First-principles data

## ottemannite Sn₂S₃ in Pnma, [010], [001] shear strain component = +1.5%
PBE results
hole eff. mass (directional harmonic avg.): 0.705 m0